Compound	Symmetry	Case	Theory	Remark	Result
a-InGaZnO (In:Ga:Zn = 1:3:2)	-	Ga atom (bonded to 5 O; 2.91 Å from the defect) at interstitial H (charge -1; as a hydroxyl; nearest metals Zn at 2.7 Å, Ga at 2.7 Å, Ga at 2.9 Å, In at 2.9 Å and Ga at 3.2 Å)	LAK on r2SCAN geometries	such values missed their lab check; a learned potential made the glass; metals trap two of the electrons, and in HSE06 such forms are almost never as stable as charge +1	quadrupole coupling C_Q of ⁷¹Ga 9.1 MHz
diamond (C)	-	Cr at a substitutional site (Cr_C), charge -1, spin 1/2, about D2d symmetry, nucleus: C with 4 C at 1.54 to 1.56 Å, 2.96 Å from the atom with the most spin, mean of 4 alike	r2SCAN on HSE06 geometries	-	net spin on the atom (in its Voronoi cell) 0.000 electrons
Mo	Im3̄m, No. 229	Si-F complex (substitutional Si and off-center substitutional F on two Mo sites), cell with 108 lattice sites, actual separation 2.65 Å, nominal site separation 2.73 Å, no bridging host atom, F 4-fold coordinated to Mo	r²SCAN	this method missed its lab check on indium's pairs in Cu and Ag; may include binding to the vacancy beside F	binding energy (positive if they attract) 0.322 eV
Si2N2O	Cmc21	Mn on Si's site, charge +1, spin 1, about C1 symmetry, nucleus: N with 1 Mn at 1.76 Å and 2 Si at 1.76 Å, 1.76 Å from the atom with the most spin, the lower in isotropic coupling's size of 2 such	PBEsol on HSE06 geometries	the sign means little, as η is near 1	quadrupole coupling eQVzz/h of ¹⁴N 1.22 MHz
polar orthorhombic HfO₂ (space group Pca2_1) with 3.12% of the cations replaced by Al and 1.56% of the anions replaced by H	-	cell and ions relaxed to zero stress, single Hf₃₁AlO₆₃H SQS cell, single-domain state, 1 along the long axis, 3 along P measured from the fluorite phase	LDA	not checked against measurements	elastic constant C11 416 GPa; elastic constant C22 408 GPa; elastic constant C33 392 GPa; elastic constant C23 137 GPa; elastic constant C13 131 GPa; elastic constant C12 167 GPa
glassy La₂Si₂O₇	-	reaction Si-O + HCl → Si-Cl + H-O of one molecule with one Si-O bond, lowest obtained in a survey of bonds of the same type	r2SCAN on r2SCAN+rVV10 geometries	the same calculation in r2SCAN+rVV10 missed its lab check on reaction energies; a learned potential made the glass; the search is unsure in glasses with a metal; includes a lasting rearrangement of the glass	reaction energy (from the free gas and the empty glass, negative if favourable) 0.29 eV
h-BN	-	Al-N pair (Al_B–N_B), at the measured lattice, charge +2, atom: N with 3 N at 1.31 to 1.37 Å, part of the defect	r²SCAN	-	Bader charge of N (ground state) 0.07 e
the reaction Al(N(CH3)2)2(Me-amd)* → Al(N(CH3)2)2* + Me-amd* on Al-terminated Ni2Al3(10-11)	-	Me-amd: N,N'-dimethylacetamidinate	r2SCAN+rVV10//rev-vdW-DF2	the same calculation in rev-vdW-DF2 missed its lab check; the barrier may be far too high, as the path may not begin at the reactant's lowest pose; no saddle, as the path falls straight to the products	energy of the proposed path's top above the adsorbed reactant 0.51 eV; energy of the proposed path's top relative to the gas-phase reactant -2.91 eV